{"formula": "Hf2MnO3", "sg": "#190", "xc": "LDA", "remark": "doubtful: it includes the strain energy of another functional's geometry", "energy of formation [eV/atom]": -2.44}